First-principles data

AgPd₅S (P4/mmm) | r2SCAN (remark: metallic, and in good metals electrons carry most of the heat) | electronic thermal conductivity from the Wiedemann–Franz law at 300 K 38 W m-1 K-1 | B/G 3.82 | speed of longitudinal sound waves 4.51 km/s | speed of sound (transverse waves) 1.99 km/s | mean acoustic wave velocity 2.24 km/s | θ_Debye 268 K | κ_L,min 0.76 W m-1 K-1